DFT results

Calculations on a Sb atom occupying a Zn lattice site in ordered Cd₀.₂Zn₀.₈Te₀.₈Se₀.₂ (Imm2, no. 44) with the study of a defect (r2SCAN+rVV10, against HSE06's band edges, with one trapped carrier's self-interaction removed) yield an E_form (mid-gap Fermi level, growth conditions favoring the defect) of 1.70 eV and a defect formation energy at mid-gap on the lowest-energy site under the most favorable growth conditions of 1.70 eV. With the study of a defect (r2SCAN, against HSE06's band edges), we obtain for Mn on Ge's site in Ge3N4 (P31c) an E_form (mid-gap Fermi level, growth conditions favoring the defect) of 1.80 eV.